With r2SCAN meta-GGA, we obtain for CdSrCs2Br6 (Fm-3m) (remark: doubtful) a harmonic average of the effective mass of holes over crystal directions of 1.468 m0.
With DFT (PBEsol), we obtain for CdSn4Se5 (I4/m) a volume of 25.7 Å³ per atom.
In experiments on Ti3Au (Pm-3n), the band gap is 0 eV (A15, a metal, no gap). Calculations on beta-Ti3Au (Pm-3n) with r2SCAN+D3(BJ)-ATM yield a calculated VBM–CBM gap of 0.00 eV.
In the lab, unstrained AlV2C (H phase (Cr2AlC type), P63/mmc) shows a = 2.913, c = 13.14 Å. In the lab, unstrained AlV2C (P63/mmc) shows a density of 4.87 g/cm³ (theoretical density from lattice parameters). Calculations on 211 MAX phase AlV2C ((11-20) in-plane biaxial strain of -0.5%) with r2SCAN meta-GGA yield a cell length c of 13.05 Å, a volumetric mass density of 4.981 g/cm3, a mean NN distance of 2.180 Å, a minimum first-shell distance around Al of 2.713 Å, a longest center-to-vertex distance in the Al coordination polyhedron of 2.894 Å and a strain component in the direction normal to (11-20) of 0.281 %.
With r2SCAN meta-GGA, we obtain for Ag2AcBS4 (I222) (-2.4% uniaxial strain parallel to [100]) (remark: without LO-TO splitting) an ω_max(Γ) of 624 cm^-1.
With DFT (PBEsol), we obtain for AlRuO4 (P21/c) a vL (polycrystal) of 8.398 km s⁻¹, an isotropic aggregate VS of 4.508 km s⁻¹ and an elastic Debye temperature θD of 703.7 K.
With HSE06+D3(BJ), we obtain for Sc2CF2 (P-3m1) a heat of formation of -2.67 eV per atom.
Calculations on NbTi3N4 (I4/mmm) with r2SCAN meta-GGA yield a DOS within ~0.2 eV of EF of 0.432 states/eV per atom.
With MS2, we obtain for AlGa2PAs2 (I-4m2) (external pressure of 0.5 GPa) a calculated minimum direct band gap of 1.877 eV.
With PBEsol+U, we obtain for paramontroseite VO2 (Pnma) (+2% biaxial strain in the (001) plane, other dimensions held) a largest single-site spin moment (m_max) of 1.091 μ_B.
Calculations on CuAu7 (Fm-3m) with PET-OMat-S (machine-learned potential) yield an arithmetic mean of the Voigt and Reuss shear moduli of 10.71 GPa, a modulus of elasticity (Hill average) of 31.27 GPa, a stiffness matrix element C11 of 137.4 GPa, a stiffness matrix element C12 of 127.2 GPa, a stiffness matrix element C44 of 17.56 GPa and a Voigt-Reuss-Hill Poisson ratio ν_VRH of 0.460.
Calculations on ordered BaSe0.5S2.5 (C2) with r2SCAN+D3(BJ) (remark: doubtful: it includes the strain energy of another functional's geometry) yield a heat of formation of -1.34 eV per atom.
With HSE06 hybrid DFT, we obtain for PdNi2S4 (Cmmm) (external pressure of 6 GPa) (remark: without LO-TO splitting) an ω_max(Γ) of 359 cm^-1.
Calculations on GeH (R-3m) with CAM-B3LYP yield a calculated VBM–CBM gap of 4.17 eV.
With DFT (PBEsol), we obtain for PbTi2Zr2Sb (I4mm) (remark: without LO-TO splitting) an ω_max(Γ) of 293 cm^-1.
Calculations on Al2GaSc2N5 (R3m) (using the Sc2InAl2N5 cell parameters) with r2SCAN0 yield a calculated VBM–CBM gap of 2.86 eV.